DFT results

| Formula | System | Functional | Remark | Result |
|---|---|---|---|---|
| subsurface S interstitial at the Sc-terminated ScSi(010) surface | c < a < b axes, S loading 1.7 atoms/nm², preferred subsurface site, depth 0–2.15 Å | BEEF-vdW on rescaled rev-vdW-DF2 geometries | the same calculation in rev-vdW-DF2 missed its lab check on pure metals; run without spin, though it may be magnetic; metastable, as a structure with a displaced host atom lies over 1 eV lower | absorption energy (S taken from gaseous H2S minus H2, negative if exothermic) 1.87 eV; energy relative to S on the surface 4.02 eV |
| interstitial F in the subsurface of ferromagnetic Co(0001) | energetically most favourable site 2.15–4.3 Å into the slab, at 2.1 F atoms per square nanometre | BEEF-vdW on rescaled rev-vdW-DF2 geometries | the same calculation in rev-vdW-DF2 missed its lab check on pure metals | absorption energy (F taken from gaseous HF minus ½ H2, negative if exothermic) 3.96 eV; energy relative to F on the surface 4.54 eV |
| subsurface interstitial B under the Si-terminated MnP-type RhSi(011) surface | axes b < a < c, 1.3 B atoms/nm², most stable site up to 2.15 Å deep | RPBE on rescaled rev-vdW-DF2 geometries | the same calculation in rev-vdW-DF2 missed its lab check on pure metals; metastable, as a structure with a displaced host atom lies lower | absorption energy (B taken from gaseous BH3 minus 3/2 H2, negative if exothermic) 0.13 eV; energy relative to B on the surface -0.07 eV |
| interstitial N atom in the subsurface layers of the Co/Si-terminated CoSi(100) slab | energetically most favourable site 2.15–4.3 Å into the slab, at 1.3 N atoms per square nanometre | BEEF-vdW on rescaled rev-vdW-DF2 geometries | the same calculation in rev-vdW-DF2 missed its lab check on pure metals; the clean slab may be magnetic | absorption energy (N taken from gaseous NH3 minus 3/2 H2, negative if exothermic) 3.31 eV |